First-principles data

An ultrathin sheet of TiZrS₆ (Pm, #6) (1-layer-thick film) was studied in PBE+D3(BJ), where its mean distance to the nearest neighbour equals 2.300 Å, its height between the outermost atoms equals 5.799 Å, its lattice constant a equals 3.494 Å and its lattice constant b equals 5.012 Å.
TiWO₄(010) surface (Cmmm, #65) (13.7 Å thick) was studied in DFT (PBEsol), where its work function equals 4.77 eV.
In₂Sc₃N₅ (C2/m, #12) was studied in PET-MAD-S 1.6 (machine-learned potential), where its bulk modulus equals 198 GPa.
An ultrathin sheet of In₂TeS was studied in r2SCAN+D3(BJ), where its electron affinity equals 4.26 eV.
Within SevenNet-l3i5 (machine-learned potential), CoMnB₂ (Pmn2₁, #31) is found to have an energy of formation of -0.43 eV/atom.
A S_N center in Mg₂SrN₂ (P3̄m1, #164) (substituted fraction x = 1/12) was studied in DFT (PBE) (remark: doubtful), where its net spin moment of the cell equals 0.187 μB and its largest spin moment on one atom equals 0.013 μB.
The (010) surface of WMo (Cmmm) (8.9 Å film) was studied in revPBE (remark: doubtful: it includes the strain energy of another functional's geometry), where its surface energy equals 2.96 J/m2.
Within revPBE, a neutral V_Te center (site 2 of 6) in BiSb₃Te₆ (Cm, #8) (30-atom supercell, referenced to the pure elements) (remark: doubtful: it includes the strain energy of another functional's geometry) is found to have a defect formation energy of 1.14 eV.
The (100) surface of ZrGeTe (P4/nmm) (7.7 Å film) was studied in DFT (PBE), where its surface energy equals 1.10 J/m2.
A neutral Ti vacancy in TiNbSi4 (F222) (36-atom cell, from the pure elements) was studied in DFT (r2SCAN), where its defect formation energy equals 4.14 eV.
Within DFT (PBE), NbHfCN(112̄0) surface (R3m, #160) (4.8 Å thick) (remark: doubtful: it includes the strain energy of another functional's geometry) is found to have a surface energy of 3.00 J/m2.
A neutral V_Si center in Sr₅Si₂Se (P4/mmm, #123) (32-atom supercell, referenced to the pure elements) was studied in DFT (PBEsol), where its defect formation energy equals 0.48 eV.